DFT results

Formula & Symmetry & System & Theory & Remark & Result \\
\hline
ErMn2Ge2 & I4/mmm & (100) surface, 5.8 Å film & PBEsol & - & DOS within ~0.2 eV of E$_{F}$ 2.005 states/eV per atom; spin polarisation of the electronic states near the Fermi level -75.26 %; largest on-site spin moment 2.645 μ_B \\
BaPdP & P$\bar{6}$m2 & (11$\bar{2}$0) slab, t$_{film}$ = 10.4 Å & sX-LDA & - & DOS within ~0.2 eV of E$_{F}$ 0.435 states/eV per atom \\
Ta$_{7}$Cr$_{6}$ & - & slab cut parallel to the (10$\bar{1}$1) plane, about 8 Å thick, with iron in place of the outermost chromium & PBEsol & - & DOS within ~0.2 eV of E$_{F}$ 1.197 states/eV per atom; spin polarisation of the electronic states near the Fermi level 1.12 %; largest on-site spin moment 1.922 μ_B \\
YNpSb$_{2}$ & P4/mmm & - & r2SCAN & - & DOS within ~0.2 eV of E$_{F}$ 0.180 states/eV per atom; Fermi-surface average of v$_{F}$ 4.077 10⁵ m/s; spin polarisation of the electronic states near the Fermi level 48.20 %; largest on-site spin moment 3.882 μ_B \\
TaAu$_{2}$Cu & - & slab cut parallel to the (110) plane, about 8 Å thick, with silver in place of the outermost gold & HISS+SOC & - & DOS within ~0.2 eV of E$_{F}$ 0.522 states/eV per atom \\
EuHg$_{3}$ & P6$_{3}$/mmc & (0001) slab, t$_{film}$ = 10.1 Å & HSE06 & not the ground state & DOS within ~0.2 eV of E$_{F}$ 0.540 states/eV per atom; spin polarisation of the electronic states near the Fermi level 13.29 %; largest on-site spin moment 7.019 μ_B \\
Ti2TaIr & P4/mmm & (110) surface, 4.4 Å film & HSE06 & - & DOS within ~0.2 eV of E$_{F}$ 0.470 states/eV per atom \\
Ba$_{2}$GaSn$_{6}$ & Fm$\bar{3}$m & (110) slab, t$_{film}$ = 10.8 Å & optB88-vdW & - & DOS within ~0.2 eV of E$_{F}$ 0.595 states/eV per atom \\
BaCu2Si & Pmmn & (010) surface, 13.1 Å film & rev-vdW-DF2 & - & DOS within ~0.2 eV of E$_{F}$ 0.401 states/eV per atom \\
BaAgZn$_{2}$ & R$\bar{3}$m & (11$\bar{2}$0) slab, t$_{film}$ = 9.0 Å & MS-PBEl & - & DOS within ~0.2 eV of E$_{F}$ 0.632 states/eV per atom \\
La2Sc & R32 & - & HSE12s+SOC & - & DOS within ~0.2 eV of E$_{F}$ 1.265 states/eV per atom \\
Ba2IrO3 & Immm & (100) surface, 7.7 Å film & PBEsol & - & DOS within ~0.2 eV of E$_{F}$ 0.954 states/eV per atom \\
ZrTi2Nb6 & C2/m & (100) surface, 9.6 Å film & r2SCAN & - & DOS within ~0.2 eV of E$_{F}$ 1.310 states/eV per atom \\
Pd$_{2}$Ga$_{2}$Al & P$\bar{3}$m1 & (0001) slab, t$_{film}$ = 10.3 Å & PBEsol & - & DOS within ~0.2 eV of E$_{F}$ 0.308 states/eV per atom \\
TaGa$_{2}$Al & I4/mmm & (100) slab, t$_{film}$ = 7.6 Å & optB88-vdW & - & DOS within ~0.2 eV of E$_{F}$ 0.514 states/eV per atom \\
TeSe & P212121 & (010) surface, 13.1 Å film & r2SCAN & doubtful & DOS within ~0.2 eV of E$_{F}$ 0.262 states/eV per atom \\